Simulation summary

In experiments on NbF5 (monoclinic, C2/m), the density is 3.54 g/cm³ (single crystal). At the PBE+D3(BJ) level, NbF5 (space group I4/m) shows a ρ of 3.431 g/cc, a ⟨dNN⟩ of 1.901 angstrom, a cell length a of 6.669 angstrom, a c-axis length of 4.089 angstrom and a mean Nb-site bond distance (CN = 6) of 1.929 angstrom. At the PBEsol level, Cu1 Mg3 O6 Zn2 (space group Cm, #8) shows a ρ of 4.275 g/cc, a ⟨dNN⟩ of 1.958 angstrom, a cell length a of 16.97 angstrom, a cell length b of 3.293 angstrom, a c-axis length of 5.048 angstrom and an angle β between the conventional lattice vectors a and c of 90.17 °. According to PBEsol, Hg2 Se1 Te1 (space group P4/mmm, #123) has a ρ of 10.05 g/cc, a ⟨dNN⟩ of 2.920 angstrom, a cell length a of 4.146 angstrom, a c-axis length of 5.840 angstrom and a mean Hg-site bond distance (CN = 6) of 2.928 angstrom. According to PBEsol, Hf1 S4 Ti1 (space group R-3m, #166) has a ρ of 5.807 g/cc, a ⟨dNN⟩ of 2.469 angstrom, a cell length a of 4.590 angstrom, a c-axis length of 16.68 angstrom and an average S-site bond length (first coordination sphere) of 2.804 angstrom. According to PBE+D3(BJ), In4 S1 Se1 Te2 (space group P3m1, #156) (P3m1 order with 12% unlike pairs) has a ρ of 5.475 g/cc, a ⟨dNN⟩ of 2.727 angstrom, a cell length a of 4.154 angstrom and a c-axis length of 33.51 angstrom. Experiment gives ZnMn2O4 (hetaerolite, I41/amd) a density of 5.18 g/cm³. According to r2SCAN, ZnMn2O4 (space group I41/a) (remark: not the ground state) has a ρ of 5.292 g/cc, a ⟨dNN⟩ of 1.938 angstrom, a cell length a of 6.053 angstrom, a c-axis length of 8.195 angstrom and a mean Zn-site bond distance (CN = 4) of 1.987 angstrom. According to PBE, Co3 Fe2 Pd3 (space group P-4m2, #115) has a ρ of 9.718 g/cc, a ⟨dNN⟩ of 2.583 angstrom, a cell length a of 3.746 angstrom, a c-axis length of 7.399 angstrom and a mean Pd-site bond distance (CN = 12) of 2.653 angstrom. At the PBE+D3(BJ) level, Mo1 S4 Ti1 (space group P-3m1, #164) shows a ρ of 4.245 g/cc, a ⟨dNN⟩ of 2.409 angstrom, a cell length a of 3.218 angstrom, a c-axis length of 23.73 angstrom and a mean Ti-site bond distance (CN = 6) of 2.405 angstrom. At the PBE level, Na4Au2SbAs (space group Amm2) shows a ρ of 5.716 g/cc, a ⟨dNN⟩ of 2.834 angstrom, a cell length a of 5.881 angstrom, a cell length b of 9.163 angstrom, a c-axis length of 7.360 angstrom and a mean Au-site bond distance (CN = 4) of 2.778 angstrom. At the PBE level, lead zirconate titanate 50/50 (Pb₂ZrTiO₆) (space group Pmm2, #25) shows a ρ of 7.541 g/cc, a ⟨dNN⟩ of 2.042 angstrom, a cell length a of 4.030 angstrom, a cell length b of 7.977 angstrom, a c-axis length of 4.449 angstrom and a mean Zr-site bond distance (CN = 6) of 2.137 angstrom. According to PBEsol, TaVO4 (space group Cmmm) has a ρ of 7.535 g/cc, a ⟨dNN⟩ of 1.984 angstrom, a cell length a of 6.549 angstrom, a cell length b of 6.653 angstrom, a c-axis length of 2.993 angstrom and a mean V-site bond distance (CN = 6) of 1.987 angstrom. At the PBE level, Mo1 N6 Nb5 (space group Cmmm, #65) shows a ρ of 8.391 g/cc, a ⟨dNN⟩ of 2.178 angstrom, a cell length a of 4.403 angstrom, a cell length b of 13.19 angstrom, a c-axis length of 4.391 angstrom and a mean Mo-site bond distance (CN = 6) of 2.202 angstrom. According to PBEsol, Ni3 Si4 V1 (space group Pm, #6) has a ρ of 5.821 g/cc, a ⟨dNN⟩ of 2.328 angstrom, a cell length a of 5.595 angstrom, a cell length b of 2.817 angstrom, a c-axis length of 6.143 angstrom and an angle β between the conventional lattice vectors a and c of 90.34 °. At the LDA level, As1 Ge1 Ni1 (space group F-43m, #216) shows a ρ of 7.406 g/cc, a ⟨dNN⟩ of 2.467 angstrom, a cell length a of 5.698 angstrom and a mean Ge-site bond distance (CN = 4) of 2.467 angstrom. When ScN (cubic, Fm-3m) is measured, the density is 4.21 g/cm³ (theoretical density). At the PBE level, ScN (space group P-6m2) shows a ρ of 4.150 g/cc, a ⟨dNN⟩ of 2.283 angstrom, a cell length a of 3.105 angstrom, a c-axis length of 2.826 angstrom and a minimum Sc–neighbor distance d_min of 2.283 angstrom. According to PBEsol, Zn2InAl3O8 (space group Cm) has a ρ of 4.846 g/cc, a ⟨dNN⟩ of 1.887 angstrom, a cell length a of 17.17 angstrom, a cell length b of 2.996 angstrom, a c-axis length of 6.068 angstrom and an angle β between the conventional lattice vectors a and c of 93.55 °. According to r2SCAN, GeSi2O6 (space group C2/c) has a ρ of 3.819 g/cc, a ⟨dNN⟩ of 1.640 angstrom, a cell length a of 9.351 angstrom, a cell length b of 8.458 angstrom, a c-axis length of 5.260 angstrom and an angle β between the conventional lattice vectors a and c of 110.0 °. According to PBEsol, As1 Ga5 P1 Sb3 (space group R3m, #160) has a ρ of 5.309 g/cc, a ⟨dNN⟩ of 2.499 angstrom, a cell length a of 4.169 angstrom, a c-axis length of 51.11 angstrom and a mean Ga-site bond distance (CN = 4) of 2.556 angstrom. At the PBEsol level, Cu1 Mg1 Na1 Te2 (space group P-4m2, #115) shows a ρ of 4.479 g/cc, a ⟨dNN⟩ of 2.807 angstrom, a cell length a of 4.466 angstrom, a c-axis length of 6.805 angstrom and a mean Mg-site bond distance (CN = 4) of 2.807 angstrom. According to PBEsol, Cr2 Cu1 F8 Na1 (space group Immm, #71) has a ρ of 3.829 g/cc, a ⟨dNN⟩ of 1.954 angstrom, a cell length a of 6.110 angstrom, a cell length b of 6.723 angstrom, a c-axis length of 7.232 angstrom and a mean Cu-site bond distance (CN = 4) of 2.059 angstrom. According to PBE, SrCaHfTiO6 (space group F-43m) has a ρ of 5.771 g/cc, a ⟨dNN⟩ of 2.145 angstrom, a cell length a of 8.031 angstrom and a mean Ti-site bond distance (CN = 6) of 1.959 angstrom. In the lab, unstrained PbS (Fm-3m) shows a density of 7.61 g/cm³ (298 K). According to r2SCAN, B1 lead sulphide (+2.4% uniaxial strain along [001]) has a ρ of 7.342 g/cc, a ⟨dNN⟩ of 2.976 angstrom, a minimum first-shell coordination distance d_min of Pb of 2.976 angstrom, a maximum distance from Pb to its first-shell neighbors of 3.055 angstrom and an average lateral strain of -0.262 %. At the PBE level, Cd1 Se2 Sn1 (space group R-3m, #166) shows a ρ of 6.260 g/cc, a ⟨dNN⟩ of 2.926 angstrom, a cell length a of 4.200 angstrom, a c-axis length of 20.27 angstrom and a mean Cd-site bond distance (CN = 6) of 2.895 angstrom. Experimentally, NiSb (P63/mmc) has a density of 8.74 g/cm³ (breithauptite, X-ray density) and a = 3.91, c = 5.13 Å (NiAs type). According to PBEsol, NiAs-type nickel monoantimonide has a ρ of 8.902 g/cc, a ⟨dNN⟩ of 2.563 angstrom, a cell length a of 3.916 angstrom, a c-axis length of 5.070 angstrom and a mean Sb-site bond distance (CN = 6) of 2.592 angstrom.